DFT results

Crystal & Symmetry & Case & Theory & Remark & Result \\
\hline
monoclinic zirconia & P2$_1$/c & Ag on the Zr site, defect charge of +1 & r2SCAN & such values missed their lab check; metastable, as the same atoms form a lower defect; the ground state's spin is unsure & initial-state O 1s ΔBE referenced to the defect-free host (1 atom, distance to defect center 2.0 Å, algebraic minimum over 2 nonequivalent sites at that distance) 1.35 eV; O 1s BE(defective) − BE(pristine), initial state only, single atom, higher-valued of 2 kinds of site at 2.0 Å from the defect centre 1.59 eV; initial-state ΔBE(O 1s) w.r.t. perfect crystal (one atom at r = 2.1 Å from defect center, 3rd highest value of 3 site types at this r) 0.76 eV; initial-state ΔE$_B$(O 1s) w.r.t. perfect crystal (one atom at r = 2.1 Å from defect center, 2nd highest value of 3 site types at this r) 0.89 eV; initial-state ΔE$_B$(O 1s) w.r.t. perfect crystal (mean of 2 atoms at r = 2.1 Å from defect center, highest-valued of 3 site types at this r) 1.08 eV; initial-state O 1s core-level shift ΔE$_B$ with respect to the perfect crystal for the atom at 2.8 Å from the defect centre -0.41 eV \\
monoclinic hafnium oxide & - & W in an interstitial position, defect charge of +4 & r2SCAN & such values missed their lab check; the ground state's spin is unsure & O 1s XPS BE shift vs. pristine bulk in the initial-state approximation (single atom 2.0 Å from the defect centre, 4th highest in value of 4 environments at this distance) 1.57 eV; initial-state ΔBE(O 1s) w.r.t. perfect crystal (one atom at r = 2.0 Å from defect center, 3rd highest value of 4 site types at this r) 1.72 eV; initial-state ΔE$_B$(O 1s) w.r.t. perfect crystal (one atom at r = 2.0 Å from defect center, 2nd highest value of 4 site types at this r) 2.00 eV; initial-state O 1s BE shift vs. pristine bulk (one atom at 2.0 Å from the defect center, highest-valued of 4 distinct environments there) 2.23 eV; initial-state O 1s core-level shift ΔE$_B$ with respect to the perfect crystal for the atom at 2.1 Å from the defect centre 1.79 eV; initial-state O 1s core-level shift ΔE$_B$ with respect to the perfect crystal for the atom at 2.2 Å from the defect centre 1.43 eV \\
alpha-alumina & R$\bar{3}$c & defect pair of C on the O site and Ca on the Al site, defect charge of +1 & r2SCAN & such values missed their lab check & initial-state O 1s core-level shift ΔE$_B$ with respect to the perfect crystal for the atom at 2.2 Å from the defect centre 1.49 eV; initial-state O 1s core-level shift ΔE$_B$ with respect to the perfect crystal for the atom at 2.5 Å from the defect centre 0.03 eV; initial-state O 1s core-level shift ΔE$_B$ with respect to the perfect crystal for the atom at 2.6 Å from the defect centre 1.56 eV; initial-state O 1s ΔBE referenced to the defect-free host (1 atom, distance to defect center 2.7 Å, algebraic minimum over 2 nonequivalent sites at that distance) -0.43 eV; O 1s BE(defective) − BE(pristine), initial state only, single atom, higher-valued of 2 kinds of site at 2.7 Å from the defect centre 0.94 eV; initial-state O 1s core-level shift ΔE$_B$ with respect to the perfect crystal for the atom at 2.8 Å from the defect centre -0.25 eV \\
monoclinic gallium oxide & - & Pt on the Ga site, net charge -1, at the Ga lattice position having 6 O atoms 1.94 to 2.07 Å away & r2SCAN & such values missed their lab check & initial-state ΔBE(O 1s) w.r.t. perfect crystal (one atom at r = 2.0 Å from defect center, 3rd highest value of 3 site types at this r) -0.13 eV; initial-state ΔE$_B$(O 1s) w.r.t. perfect crystal (one atom at r = 2.0 Å from defect center, 2nd highest value of 3 site types at this r) -0.01 eV; initial-state O 1s BE shift vs. pristine bulk (one atom at 2.0 Å from the defect center, highest-valued of 3 distinct environments there) 0.14 eV; initial-state O 1s core-level shift ΔE$_B$ with respect to the perfect crystal for the atom at 2.1 Å from the defect centre 0.18 eV; initial-state O 1s core-level shift ΔE$_B$ with respect to the perfect crystal for the atom at 2.6 Å from the defect centre -1.22 eV; initial-state O 1s core-level shift ΔE$_B$ with respect to the perfect crystal for the atom at 2.7 Å from the defect centre -1.46 eV \\